Simulation summary

Ru(C2H5)Cp(CO)2* → Ru(C2H4)Cp(CO)2* + H* on Ru(10-15) precovered with 8.9 CO per nm², 1.69 nm² surface supercell by harmonic transition-state theory on RPBE//rev-vdW-DF2 (remark: may be too fast, as any rise to the separated fragments isn't counted; the reactant is unbound in this method, so this means little) => log₁₀ of the forward rate constant k_f (s⁻¹) at 200 °C -0.3, log₁₀ of the forward rate constant k_f (s⁻¹) at 300 °C 2.0, log₁₀ of the forward rate constant k_f (s⁻¹) at 400 °C 3.6
amorphous gallium zinc oxide with an atomic Ga:Zn ratio of 1:5, Zn atom (bonded to 4 O; to 5 O without the defect; 2.44 Å from the defect) at an O vacancy (charge +2; the missing O was bonded to 1 Ga and 3 Zn; nearest metals Zn at 2.0 Å, Zn at 2.4 Å, Zn at 2.6 Å, Ga at 2.6 Å and Zn at 3.0 Å) by HSE06 on r²SCAN geometries (remark: such values missed their lab check; a learned potential made the glass) => C_Q(⁶⁷Zn) 29.4 MHz
Pd2Si in P-62m, Ru migration by the vacancy mechanism, on Pd's site, paired with a vacancy of Pd by PBEsol on r²SCAN geometries (remark: the same calculation in r2SCAN missed its lab check) => extrinsic diffusion activation energy (fixed vacancy concentration) 1.40 eV
gas-phase EI fragmentation pathway Hf(GeH3)Cl3 + e⁻ → Hf(GeH3)Cl2 + Cl⁺ + 2e⁻ by CCSD(T)//ωB97X-D3(BJ) (remark: not checked against measurements) => thermochemical reaction threshold ΔE(0 K) 18.30 eV
a-InGaZnO4, reaction Zn-O + CH3OH → Zn-OCH3 + H-O of one molecule with one Zn-O bond, at one 1.99 Å bond picked as typical, with the attacked Zn bonded to 5 O, and the leaving O to 3 Zn and 1 Ga at angles of 101°, 105° and 132° to the bond, with the molecule beside it, before it reacts by r²SCAN+rVV10 (remark: a learned potential made the glass; other bonds change too) => Bader charge on the attacked Zn atom 1.31 e, Bader effective charge of the departing O atom -1.27 e, Bader charge on the O atom of the molecule -1.22 e, AIM charge on the hydrogen atom being transferred 0.63 e
conversion of adsorbed Hf(NH3)Br to adsorbed Hf(HBr)(NH2) on the Hf/N-terminated HfN(100) surface by optB88-vdW//rev-vdW-DF2 (remark: the same calculation in rev-vdW-DF2 missed its lab check; the path's real top is probably higher; only an estimate, as no saddle converged; a reactant or product has no intact minimum) => activation energy from the adsorbed reactant 1.72 eV
isolated Ir(ads) at step B (triangular microfacet) of Hf(0001) by RPBE (remark: the same calculation in r2SCAN+rVV10 missed its lab check on barriers; the adatom is metastable, as it's lower once it enters or rearranges the surface; the program warned about an electronic state) => E_hop for descent over the step (from the upper edge) 1.859 eV, ESB for a descending hop (descent transition state relative to terrace transition state) 1.389 eV, step-descent barrier by exchange, from the upper step edge 0.715 eV
transition state for the gas-phase ligand-exchange reaction SiH2I2 + AlI3 → SiHI3 + AlHI2, reaction path with 2S+1 = 1 by ωB97X-D3(BJ) => imaginary frequency magnitude 70 cm-1, silicon–aluminum interatomic distance for the additional bond joining the reactants 3.02 angstrom, MBO(Si–Al) for the additional bond between reactants 1 and 2 0.12, q_Hirshfeld (first reactant fragment) -0.06 e
B3-type GaN with cation-site occupancies of 8.33% Sr and 8.33% Ge, stress-free, Ga40Sr4Ge4N48 SQS supercell, one configuration by r²SCAN+rVV10 => effective coordination number (ECN) of Ga 3.9, average bond length l_av of Ga 1.952 angstrom, effective coordination number (ECN) of Ge 3.9, average bond length l_av of Ge 1.889 angstrom, effective coordination number (ECN) of Sr 4.0, average bond length l_av of Sr 2.364 angstrom
periclase (MgO), Ga at the Mg position next to the O vacancy, charge +1, atom: Ga with 5 O at 2.13 to 2.22 Å, part of the defect by PBEsol ΔSCF on r²SCAN geometries (remark: such values missed their lab check, which had only other elements) => Ga 2p core-level shift with respect to Ga_Mg in the +1 charge state -0.58 eV
rutile TiO2 in P42/mnm, Ir on Ti's site, net spin 1 μB at charge 0 and 0 μB at charge -1 by DD-r²SCAN (remark: depends on the cell's size) => acceptor ionization energy (0/-) 1.94 eV, transition level ε(0/-) measured down from the CBM 1.53 eV
amorphous gallium zinc oxide with an atomic Ga:Zn ratio of 1:2, Ga atom (bonded to 4 O; 3.93 Å from the defect) at an O vacancy holding two H (charge 0; as two H on metals; the missing O was bonded to 4 Zn; nearest metals Zn at 1.6 Å, Zn at 1.8 Å, Zn at 2.3 Å, Zn at 2.6 Å and Zn at 3.4 Å) by LAK on r²SCAN geometries (remark: such values missed their lab check; a learned potential made the glass) => gallium-71 quadrupolar coupling C_Q 11.8 MHz
the aqueous reaction CH3C(O)OOH + Si(OH)3(SiH2PH2) → CH3COOH + Si(OH)3(OSiH2PH2), undissociated molecules at 1 mol/L in pure water, no explicit solvent by PBE0-D3(BJ)/SMD//B3LYP-D4 (remark: checked against only a few measurements) => Gibbs free energy change for the reaction at 25 °C -524.4 kJ/mol
H-terminated Ge(110) with one H per top-layer Ge atom, etch step (*Ge)(*GeH)GeH2 + H(g) → (*GeH)GeH3 + *Ge• (H• breaking the Ge-Ge back bond; once the site has reacted with 1 H2), surface unit cell of 1.36 nm² by r²SCAN+rVV10 => new germanium–hydrogen bond length in the product 1.52 angstrom
perovskite SrHfO3 with 1 In for Hf and 1 Ta for Hf in 8 formula units, lowest arrangement found, stress-free, space group P-1 by r²SCAN+rVV10 (remark: not checked against measurements) => O character of the VBM 0.86, In character of the VBM 0.09, Ta weight at the conduction band minimum (CBM) 0.49, Hf weight at the conduction band minimum (CBM) 0.37, O weight at the conduction band minimum (CBM) 0.09
RuSi in Pm-3m, dissolved Cd, rich limits set by the pure elements or spontaneous vacancies, ignoring other compounds by PBEsol on r²SCAN geometries (remark: the same calculation in r2SCAN missed its lab check; may not be converged with the cell's size; this route is in doubt) => Q (V_Ru mechanism, equilibrium, Ru-rich, from the most stable site) 7.73 eV, Ru-rich equilibrium activation enthalpy of diffusion via V_Si, with its most stable site as the zero of energy 2.37 eV, Si-rich equilibrium activation enthalpy of diffusion via V_Ru, with its most stable site as the zero of energy 4.97 eV, Q (V_Si mechanism, equilibrium, Si-rich, from the most stable site) 3.29 eV